DFT results

r²SCAN+rVV10 predicts that monoclinic CaN3H13B2 [P21/c, no. 14] has an EFG Vzz (Ca) of 3.58 ×10²¹ V/m², a quadrupole asymmetry parameter for calcium of 0.77, a magnitude of e²qQ/h at the Ca site of 3.53 MHz and a highest nuclear quadrupole resonance frequency of calcium of 0.709 MHz. r2SCAN gives Ag4ZnIn7 [P-3m1] an EFG Vzz (Zn) of -4.18 ×10²¹ V/m², a quadrupole asymmetry parameter for zinc of 0.00, a magnitude of e²qQ/h at the Zn site of 12.3 MHz and a highest nuclear quadrupole resonance frequency of zinc of 3.70 MHz. r2SCAN gives rhombohedral Ca2LiAtO6 [R-3, no. 148] an EFG Vzz (Li) of 0.036 ×10²¹ V/m², a quadrupole asymmetry parameter for lithium of 0.00, a magnitude of e²qQ/h at the Li site of 0.034 MHz, a highest nuclear quadrupole resonance frequency of lithium of 0.017 MHz, an EFG Vzz (Ca) of 4.02 ×10²¹ V/m² and a quadrupole asymmetry parameter for calcium of 0.00. r2SCAN predicts that HfFeSn [Cmcm] has an EFG Vzz (Sn) of 10.2 ×10²¹ V/m² and a quadrupole asymmetry parameter for tin of 0.92. r²SCAN+U predicts that TlNiCl3 [P63/mmc] has an EFG Vzz (Cl) of -7.30 ×10²¹ V/m², a quadrupole asymmetry parameter for chlorine of 0.45, a magnitude of e²qQ/h at the Cl site of 14.4 MHz and a highest nuclear quadrupole resonance frequency of chlorine of 7.45 MHz. r2SCAN gives hexagonal PbCuDy [P63/mmc, no. 194] an EFG Vzz (Cu) of 3.03 ×10²¹ V/m², a quadrupole asymmetry parameter for copper of 0.00, a magnitude of e²qQ/h at the Cu site of 16.1 MHz, a highest nuclear quadrupole resonance frequency of copper of 8.06 MHz, an EFG Vzz (Pb) of 6.71 ×10²¹ V/m² and a quadrupole asymmetry parameter for lead of 0.00. r2SCAN gives ScTi5Rh6 [Cmmm] an EFG Vzz (Sc) of -1.51 ×10²¹ V/m², a quadrupole asymmetry parameter for scandium of 0.24, a magnitude of e²qQ/h at the Sc site of 8.03 MHz and a highest nuclear quadrupole resonance frequency of scandium of 1.71 MHz. r2SCAN gives tetragonal GaPd5Y2 [I4mm, no. 107] an EFG Vzz (Y) of 2.88 ×10²¹ V/m², a quadrupole asymmetry parameter for yttrium of 0.25, an EFG Vzz (Ga) of 3.10 ×10²¹ V/m², a quadrupole asymmetry parameter for gallium of 0.00, a magnitude of e²qQ/h at the Ga site of 12.8 MHz and a highest nuclear quadrupole resonance frequency of gallium of 6.41 MHz.